First-principles data

r²SCAN on r²SCAN+rVV10 geometries predicts that a freestanding HfO2 membrane with (001) faces and 6 cation layers, derived from the polar oIII polymorph (Pca2_1) (polar axis [001], 1×2 slab with 2 OH⁻ added to the positively poled face and 2 H⁺ to the negatively poled face, 2 Hf replaced by Al and 1 O removed per 52 Å² cell, Al in the outermost cation layer of the negatively poled face) (remark: the same calculation in r2SCAN+rVV10 missed its lab check; the doped film is only metastable with the dopants in the middle) has an energy of segregation from the centre of the film (negative if exothermic) of -0.986 eV per Al.